Task: estimate the LDA (VWN) result for Ti3Sc2N4 [P-3m1].
Answer: calculated band gap 0.00 eV

Task: estimate the MACE-MPA-0 (machine-learned potential) result for InLiRb2H6 [Fm-3m] (remark: without LO-TO splitting).
Answer: highest zone-center phonon frequency 1266 cm⁻¹

Q: What does DFT-r2SCAN give for Au3Co [I4/mmm] (remark: not the ground state)?
A: The volume is 16.2 Å³ per atom.

Q: What does DFT-r2SCAN give for YbLiTe2 [Imma]?
A: The energy relative to the R-3m order is 53.65 meV/atom.

Task: estimate the DFT-PBEsol result for Al6GaSb4As3 [R3m] (remark: doubtful: the gap is so narrow that the bands may be inverted).
Answer: mean electron effective mass 0.07 electron masses

Task: estimate the HSE06+D3 result for Al2Bi2Te3S3 [Pm].
Answer: volume 26.8 Å³ per atom

Q: What does DFT-PBEsol give for ZnNiY2O6 [R-3]?
A: The formation energy is -2.36 eV per atom.

Task: estimate the r2SCAN+D3(BJ) result for Ga3In3AsP5 [Pm].
Answer: hole mass (harmonic mean over directions) 0.264 m_e

Task: estimate the MS2 result for SrBa2Te3 [P-3m1].
Answer: mean electron effective mass 0.37 electron masses

Q: What does DFT-PBEsol give for WTaB [P4/mbm]?
A: The calculated band gap is 0.00 eV.

Task: estimate the r2SCAN50 result for C11H7N [P21].
Answer: calculated smallest direct gap 5.781 eV

Task: estimate the DFT-PBEsol result for GaInAu2Te4 [I-42m].
Answer: calculated band gap 0.00 eV

Q: What does r2SCAN+rVV10 give for Sn3TiS7Te [P3m1] (ε_[11-20] = +2.4%, uniaxial) (remark: doubtful: the average over energy may be far from the value at the Fermi level itself, and can even change the other way)?
A: The density of states within about 0.4 eV of the Fermi level is 0.273 states/eV per atom.

Task: estimate the r2SCAN+rVV10 result for Al5Cu2Ag2Ni [Cm].
Answer: volume 14.8 Å³ per atom

Q: What does Stillinger-Weber (force field) give for ZnHg2CdTe4 [I-4] (under biaxial strain of +1.6% in the (001) plane, other dimensions fixed)?
A: The energy relative to the unstrained cell is 5.016 meV/atom and the mean in-plane stress, positive in tension is 1.514 GPa.

Q: What does SevenNet-0+D3(BJ) (machine-learned potential) give for Bi2Ba5OS [P4/mmm]?
A: The shear modulus (Hill average) is 13.55 GPa, the Young's modulus (Hill average) is 35.63 GPa, the elastic constant C11 is 55.56 GPa, the elastic constant C12 is 22.80 GPa, the elastic constant C13 is 20.39 GPa and the elastic constant C33 is 51.22 GPa.